1. Ga₂Sc (No. 74): r²SCAN shear modulus μ 56 GPa, Young's modulus (Y) 139 GPa
2. Mn2Ni8Ga3Al2Si (P4mm): r²SCAN shear modulus μ 52 GPa, Young's modulus (Y) 142 GPa
3. In₃Se₄ (No. 164): r2SCAN+rVV10 shear modulus μ 9 GPa, Young's modulus (Y) 25 GPa
4. Sc₂S₃ (scandium sesquisulfide) (No. 12): r²SCAN shear modulus μ 31 GPa, Young's modulus (Y) 77 GPa
5. O₈SnZr₃ (No. 215): r²SCAN shear modulus μ 45 GPa, Young's modulus (Y) 126 GPa
6. Al₂P₄SnZn (No. 82): r²SCAN shear modulus μ 48 GPa, Young's modulus (Y) 120 GPa
7. Al₂B₂Fe₃ (No. 65): r²SCAN shear modulus μ 123 GPa, Young's modulus (Y) 298 GPa
8. CoFeSi₂ (No. 146): r²SCAN shear modulus μ 146 GPa, Young's modulus (Y) 363 GPa
9. Be₂N₃P (No. 36): r²SCAN shear modulus μ 195 GPa, Young's modulus (Y) 456 GPa
10. LiMg6Ga2AlTe9 (Cm): r2SCAN+rVV10 shear modulus μ 14 GPa, Young's modulus (Y) 37 GPa
11. Zn2InPS2 (Imm2): r2SCAN+rVV10 shear modulus μ 33 GPa, Young's modulus (Y) 87 GPa
12. PdPt3S4 (P42/m): r²SCAN shear modulus μ 50 GPa, Young's modulus (Y) 136 GPa
13. RbFe3Te3 (P21/m): r²SCAN shear modulus μ 10 GPa, Young's modulus (Y) 27 GPa
14. CuRbS₃Te (No. 61): r2SCAN+rVV10 shear modulus μ 16 GPa, Young's modulus (Y) 39 GPa
15. Fe₂GdNaO₁₂Ti₄ (No. 105): r2SCAN+U shear modulus μ 97 GPa, Young's modulus (Y) 249 GPa
16. SeTeW (No. 160): r2SCAN+rVV10 shear modulus μ 32 GPa, Young's modulus (Y) 78 GPa
17. InPt₆Sc (No. 225): r²SCAN shear modulus μ 82 GPa, Young's modulus (Y) 218 GPa
18. CuRhSi (No. 62): r²SCAN shear modulus μ 50 GPa, Young's modulus (Y) 138 GPa
19. Bi₃Sb₆Sn (No. 160): r2SCAN+rVV10 shear modulus μ 16 GPa, Young's modulus (Y) 42 GPa
20. CsRb3Ir4Ta4O24 (P312): r²SCAN shear modulus μ 22 GPa, Young's modulus (Y) 57 GPa
21. Al₂Br₄Cl₂F₄H₁₄Mg₂O₁₄Zn₅ (No. 2): r2SCAN+rVV10 shear modulus μ 14 GPa, Young's modulus (Y) 36 GPa
22. GeO₉P₂Si (No. 1): r²SCAN shear modulus μ 54 GPa, Young's modulus (Y) 125 GPa
23. Al₄BCuSe₈ (No. 216): r²SCAN shear modulus μ 32 GPa, Young's modulus (Y) 85 GPa
24. Bi2SbAs (R3m): r2SCAN+rVV10 shear modulus μ 23 GPa, Young's modulus (Y) 57 GPa
25. V2C (P-3m1): r²SCAN shear modulus μ 98 GPa, Young's modulus (Y) 258 GPa
26. AlGeRe (No. 129): r²SCAN shear modulus μ 161 GPa, Young's modulus (Y) 383 GPa
27. CeCmO₄ (No. 123): r²SCAN shear modulus μ 68 GPa, Young's modulus (Y) 181 GPa
28. AlBNP (No. 160): r²SCAN shear modulus μ 128 GPa, Young's modulus (Y) 310 GPa
29. CoGeNiSbZr₂ (No. 160): r²SCAN shear modulus μ 85 GPa, Young's modulus (Y) 214 GPa
30. CaO₅Ti₂ (No. 63): r²SCAN shear modulus μ 67 GPa, Young's modulus (Y) 178 GPa
31. Mo5Si3C (P63/mcm): r²SCAN shear modulus μ 131 GPa, Young's modulus (Y) 334 GPa
32. GeMnO₄ (No. 65): r²SCAN shear modulus μ 138 GPa, Young's modulus (Y) 350 GPa